Relaxed structures from a DFT study of these cases, among others:
- the reaction Fe(acac)* + F* + Hacac(g) → Fe(acac)2* + HF(g) at a top Fe atom (originally bonded to 5 F) on FeF3(01-12) at its fivefold site
- the reaction Fe(acac)2* + F* → Fe vacancy + FeF(acac)2(g) at a top Fe atom (originally bonded to 5 F) on FeF3(01-12) at its fivefold site
- the reaction Fe* + 3 F* → Fe vacancy + FeF3(g) at a top Fe atom (originally bonded to 5 F) on FeF3(01-12) at its fivefold site
- the reaction Fe* + 3 F* + 2 Hacac(g) → Fe vacancy + FeF(acac)2(g) + 2 HF(g) at a top Fe atom (originally bonded to 5 F) on FeF3(01-12) at its fivefold site
- the vacancy left by removing a top Fe atom (originally bonded to 5 F) and 3 F on FeF3(01-12) at its fivefold site
- the etch reaction FeF3(s) + 2 Hacac(g) → FeF(acac)2(g) + 2 HF(g) of bulk FeF3 (R-3c)
- the reaction Fe(acac)* + F* + Sn(acac)2(g) → Fe(acac)2* + SnF(acac)(g) at a top Fe atom (originally bonded to 5 F) on FeF3(01-12) at its fivefold site
- the reaction Fe* + 3 F* + 2 Sn(acac)2(g) → Fe vacancy + FeF(acac)2(g) + 2 SnF(acac)(g) at a top Fe atom (originally bonded to 5 F) on FeF3(01-12) at its fivefold site

They can include metastable forms and reference structures, such as a clean host or a free molecule. Learned potentials proposed many of the starting structures, and made any amorphous part.

A slab (C10F88Fe30H14O4), relaxed in r2SCAN+rVV10 with the first 35 atoms held:
146
Lattice="11.2976 0 0 0.6226 11.7388 0 0 0 30" pbc="T T F"
F 10.87 0.518 6
F 6.476 2.865 6
F 2.081 5.213 6
F 8.985 7.561 6
F 4.59 9.909 6
F 7.945 0.934 7.412
F 1.896 1.211 7.366
F 3.55 3.282 7.412
F 8.799 3.559 7.366
F 10.453 5.63 7.413
F 4.404 5.906 7.366
F 6.058 7.978 7.412
F 11.307 8.254 7.366
F 1.664 10.325 7.412
F 6.913 10.602 7.366
Fe 0.173 0.32 7.643
Fe 7.076 2.668 7.643
Fe 2.681 5.016 7.643
Fe 9.584 7.363 7.643
Fe 5.19 9.711 7.643
Fe 3.586 1.542 8.136
Fe 10.489 3.89 8.136
Fe 6.094 6.238 8.136
Fe 1.7 8.586 8.136
Fe 8.603 10.933 8.136
F 5.468 1.692 8.249
F 1.074 4.04 8.248
F 7.977 6.388 8.249
F 3.582 8.736 8.249
F 10.486 11.083 8.249
F 10.709 2.02 8.266
F 6.314 4.368 8.265
F 1.92 6.716 8.266
F 8.823 9.063 8.266
F 4.428 11.411 8.266
F 0.735 0.191 9.622
F 7.67 2.519 9.598
F 3.286 4.864 9.589
F 10.193 7.208 9.579
F 5.705 9.608 9.691
F 3.085 1.959 9.86
F 9.953 4.311 9.851
F 5.565 6.659 9.855
F 1.195 9.014 9.855
F 8.079 11.361 9.855
F 0.926 5.067 11.025
F 2.701 7.191 11.016
F 7.826 7.4 11.03
F 4.614 0.148 11.144
F 9.71 0.385 11.077
F 0.196 2.489 11.07
F 5.328 2.726 11.079
F 7.084 4.835 11.078
F 9.614 9.534 11.054
F 3.443 9.794 11.209
Fe 2.808 5.295 11.344
Fe 9.713 7.629 11.33
Fe 0.303 0.587 11.422
Fe 7.216 2.936 11.361
Fe 5.328 10.004 11.527
Fe 3.759 1.777 11.708
Fe 10.672 4.116 11.685
Fe 6.261 6.477 11.696
Fe 1.87 8.807 11.702
Fe 8.784 11.168 11.688
F 2.143 0.79 11.986
F 7.3 1.12 12.021
F 9.029 3.162 12.005
F 2.892 3.471 11.988
F 4.614 5.528 12.014
F 9.802 5.811 11.994
F 11.519 7.841 11.995
F 7.185 10.18 12.029
F 0.969 10.474 11.983
F 5.411 8.15 12.062
F 6.707 3.39 13.229
F 2.225 5.817 13.171
F 9.129 8.088 13.165
F 11.107 1.048 13.255
F 11.29 3.992 13.447
F 4.938 10.486 13.44
F 4.413 1.609 13.476
F 6.867 6.308 13.474
F 2.491 8.543 13.453
F 9.363 11.061 13.481
F 2.089 1.876 14.548
F 3.875 4.051 14.517
F 1.909 10.857 14.503
F 11.472 8.751 14.738
F 8.999 4.096 14.784
F 10.767 6.235 14.804
Fe 9.828 7.86 14.847
F 6.35 8.641 14.818
F 7.107 11.347 14.833
Fe 2.906 5.631 14.872
F 4.587 6.504 14.892
Fe 0.529 0.816 15.019
Fe 7.315 3.275 14.959
F 8.196 1.613 15.259
Fe 3.836 2.225 15.274
Fe 2.02 9.113 15.329
Fe 5.513 10.353 15.289
Fe 10.857 4.349 15.387
Fe 6.449 6.799 15.387
Fe 8.96 11.392 15.398
F 5.766 2.45 15.636
F 1.481 4.646 15.617
F 9.118 9.44 15.593
F 10.852 11.616 15.586
F 11.018 2.459 15.652
F 6.678 4.865 15.73
F 8.385 6.952 15.651
F 2.23 7.183 15.713
F 3.877 9.43 15.694
O 4.055 0.431 16.215
O 1.381 0.488 16.696
F 3.336 3.014 16.82
F 1.452 9.468 16.994
O 6.201 10.086 17.049
F 10.406 4.709 17.074
F 6.07 7.089 17.109
O 8.672 11.3 17.267
C 4.105 0.59 17.535
H 6.251 0.705 17.533
C 1.679 0.768 17.878
H 10.934 10.205 18.005
C 5.406 1.001 18.14
H 5.391 2.093 18.207
C 6.481 9.57 18.165
C 8.826 10.415 18.193
H 4.538 8.709 18.334
C 2.997 0.589 18.353
H 10.954 1.227 18.369
C 0.658 1.434 18.74
H 0.823 2.514 18.657
C 7.791 9.626 18.684
C 10.188 10.325 18.796
C 5.373 8.979 18.975
H 5.509 0.606 19.151
H 10.413 11.262 19.311
H 3.176 0.8 19.399
H 5.718 8.111 19.534
H 10.269 9.501 19.501
H 8 9.025 19.559
H 5.039 9.74 19.689
H 0.762 1.156 19.788

A slab (C10F88Fe30H14O4), relaxed in r2SCAN+rVV10 with the first 35 atoms held:
146
Lattice="11.2976 0 0 0.6226 11.7388 0 0 0 30" pbc="T T F"
F 10.87 0.518 6
F 6.476 2.865 6
F 2.081 5.213 6
F 8.985 7.561 6
F 4.59 9.909 6
F 7.945 0.934 7.412
F 1.896 1.211 7.366
F 3.55 3.282 7.412
F 8.799 3.559 7.366
F 10.453 5.63 7.413
F 4.404 5.906 7.366
F 6.058 7.978 7.412
F 11.307 8.254 7.366
F 1.664 10.325 7.412
F 6.913 10.602 7.366
Fe 0.173 0.32 7.643
Fe 7.076 2.668 7.643
Fe 2.681 5.016 7.643
Fe 9.584 7.363 7.643
Fe 5.19 9.711 7.643
Fe 3.586 1.542 8.136
Fe 10.489 3.89 8.136
Fe 6.094 6.238 8.136
Fe 1.7 8.586 8.136
Fe 8.603 10.933 8.136
F 5.468 1.692 8.249
F 1.074 4.04 8.248
F 7.977 6.388 8.249
F 3.582 8.736 8.249
F 10.486 11.083 8.249
F 10.709 2.02 8.266
F 6.314 4.368 8.265
F 1.92 6.716 8.266
F 8.823 9.063 8.266
F 4.428 11.411 8.266
F 0.734 0.2 9.632
F 7.68 2.511 9.589
F 3.279 4.85 9.579
F 10.178 7.221 9.596
F 5.698 9.613 9.703
F 5.541 6.697 9.832
F 3.104 1.944 9.872
F 9.952 4.299 9.855
F 1.205 9.014 9.859
F 8.077 11.365 9.85
F 7.091 4.839 10.991
F 0.917 5.053 11.016
F 2.698 7.177 11.036
F 7.823 7.426 11.027
F 9.721 0.396 11.097
F 0.188 2.497 11.115
F 5.328 2.717 11.058
F 9.616 9.539 11.054
F 4.624 0.14 11.178
F 3.448 9.781 11.244
Fe 7.21 2.944 11.343
Fe 2.801 5.276 11.332
Fe 0.318 0.59 11.439
Fe 9.705 7.644 11.358
Fe 5.336 9.993 11.546
Fe 6.26 6.464 11.636
Fe 3.78 1.771 11.739
Fe 10.656 4.13 11.702
Fe 1.865 8.801 11.707
Fe 8.784 11.179 11.676
F 4.631 5.479 11.934
F 2.164 0.788 11.999
F 7.292 1.128 12.002
F 9.004 3.19 12.028
F 2.906 3.462 12.014
F 9.779 5.825 11.99
F 11.515 7.842 12.002
F 7.192 10.175 12.026
F 0.982 10.474 12.001
F 5.413 8.126 12.051
F 6.642 3.472 13.179
F 2.194 5.749 13.157
F 9.146 8.105 13.23
F 11.175 1.038 13.279
F 6.966 6.256 13.381
F 9.379 10.993 13.448
F 4.454 1.64 13.512
F 11.219 4.08 13.485
F 2.44 8.521 13.474
F 4.969 10.475 13.468
F 4.546 6.52 14.396
F 2.166 1.869 14.605
F 6.369 8.606 14.621
F 1.971 10.856 14.586
F 8.232 1.64 14.67
F 3.92 4.024 14.743
Fe 2.926 5.616 14.839
F 11.439 8.728 14.845
Fe 7.301 3.271 14.882
F 8.957 4.143 14.927
F 7.129 11.28 14.906
F 10.6 6.294 14.978
Fe 9.719 7.958 14.971
Fe 0.579 0.839 15.06
Fe 6.316 6.771 15.169
Fe 2.027 9.085 15.345
Fe 5.566 10.24 15.31
Fe 9.011 11.527 15.323
Fe 3.907 2.123 15.376
Fe 10.841 4.38 15.454
F 10.904 11.6 15.522
F 11.015 2.48 15.611
F 1.473 4.674 15.608
F 6.593 4.879 15.642
F 5.867 2.365 15.698
F 8.18 7.1 15.747
F 2.333 7.155 15.739
F 3.911 9.367 15.689
F 9.117 9.577 15.761
O 4.093 0.259 16.212
O 1.355 0.591 16.773
O 5.348 7.019 16.761
F 8.16 0.383 17.01
F 3.462 2.786 16.99
F 1.523 9.433 17.03
O 6.364 9.669 17.039
F 10.457 4.689 17.164
C 4.089 0.259 17.547
H 6.229 0.438 17.636
C 1.633 0.106 17.894
C 5.616 6.952 18.017
C 6.816 9.136 18.091
C 5.346 0.674 18.219
H 5.484 4.842 18.191
H 5.295 1.765 18.302
H 11.528 11.374 18.306
C 3.602 11.708 18.306
H 8.259 10.721 18.353
H 4.03 5.704 18.643
C 5.121 5.729 18.715
C 6.338 7.934 18.666
H 8.794 9.1 18.839
C 7.949 9.795 18.823
C 1.141 11.601 18.857
H 5.415 0.265 19.226
H 0.355 0.782 19.427
H 3.765 11.561 19.366
H 1.385 10.796 19.547
H 6.657 7.727 19.679
H 5.417 5.698 19.761
H 7.668 9.967 19.865

A molecule (C10FFeH14O4, net moment 5 μB), relaxed in r2SCAN+rVV10:
30
C10FFeH14O4
Fe 0.543 -0.232 0.474
F 1.817 -0.788 1.597
O -0.974 0.351 1.593
C -1.959 -0.32 2.04
C -2.797 0.376 3.07
C -2.285 -1.614 1.624
C -1.555 -2.305 0.653
C -1.97 -3.684 0.234
O -0.529 -1.84 0.062
H -2.171 0.615 3.931
H -3.645 -0.224 3.391
H -3.149 1.324 2.661
H -3.148 -2.095 2.061
H -2.866 -4.024 0.748
H -1.149 -4.376 0.431
H -2.139 -3.692 -0.844
O 0.864 1.702 0.226
C 1.558 2.306 -0.653
C 1.78 3.768 -0.404
C 2.092 1.696 -1.791
C 1.91 0.342 -2.083
C 2.494 -0.248 -3.331
O 1.254 -0.468 -1.351
H 0.814 4.259 -0.279
H 2.336 4.247 -1.206
H 2.32 3.888 0.537
H 2.66 2.301 -2.483
H 3.017 0.489 -3.935
H 1.694 -0.704 -3.917
H 3.181 -1.05 -3.056

A molecule (C10FFeH14O4, net moment 5 μB), relaxed in r2SCAN+rVV10:
30
C10FFeH14O4
Fe -0.201 0.379 0.443
F -0.785 1.47 1.734
O -0.732 1.199 -1.268
C -0.132 2.09 -1.953
C -0.943 2.713 -3.048
C 1.192 2.484 -1.743
C 2.008 1.915 -0.761
C 3.428 2.368 -0.602
O 1.632 1.001 0.041
H -0.383 3.457 -3.609
H -1.831 3.174 -2.612
H -1.292 1.929 -3.723
H 1.61 3.248 -2.382
H 3.72 3.095 -1.356
H 4.088 1.501 -0.646
H 3.546 2.807 0.391
O 0.695 -1.123 1.35
C 0.179 -2.175 1.849
C 1.08 -2.97 2.745
C -1.125 -2.609 1.596
C -1.997 -1.934 0.736
C -3.376 -2.466 0.489
O -1.705 -0.861 0.118
H 0.591 -3.853 3.15
H 1.42 -2.33 3.562
H 1.968 -3.267 2.184
H -1.466 -3.519 2.066
H -3.543 -2.547 -0.586
H -4.103 -1.746 0.87
H -3.542 -3.431 0.963
